DFT results

We ran LDA + Landauer transport on Co at the Σ9 (221)[1-10] symmetric tilt grain boundary in fcc Ir (substituting for Ir, 4.51 solute atoms per nm²) (remark: the same calculation in r2SCAN missed its lab check on pure metals' clean boundaries; the functionals differ widely on the added resistance; what a magnetic solute adds depends strongly on the functional; may not be converged) and found that its spin-resolved specific resistance (spin up) is 1.55 fΩ m² and its spin-down specific resistance is 1.32 fΩ m².
When Co-for-Sc substitution at the Σ3 (112)[1-10] STGB of L1₂-ordered Al3Sc (1.22 solute atoms per nm²) is calculated with r²SCAN + Landauer transport (remark: this method missed its lab check on pure metals' clean boundaries; what a magnetic solute adds depends strongly on the functional; the functionals differ on the solute's moment; may not be converged), the spin-resolved specific resistance (spin up) is 3.95 fΩ m² and the spin-down specific resistance is 3.98 fΩ m².
When the Σ7 (321) symmetric tilt boundary about [-111] in CsCl-type RuAl with manganese in place of aluminum (3.0 solute atoms per nm²) is calculated with PBEsol + Landauer transport (remark: the same calculation in r2SCAN missed its lab check on pure metals' clean boundaries; the solute hardly binds there; the solute's site lies off the boundary plane; what a magnetic solute adds depends strongly on the functional; may not be converged), the spin-resolved specific resistance (spin up) is 2.92 fΩ m² and the spin-down specific resistance is 2.99 fΩ m².
We ran LDA + Landauer transport on substitutional Mn on the Ni site of the Σ9(221)[1-10] symmetric tilt grain boundary in CsCl-type NiAl (1.35 solute atoms per nm²) (remark: the same calculation in r2SCAN missed its lab check on pure metals' clean boundaries; a lower structure may exist; what a magnetic solute adds depends strongly on the functional; may not be converged) and found that its spin-resolved specific resistance (spin up) is 1.98 fΩ m² and its spin-down specific resistance is 2.25 fΩ m².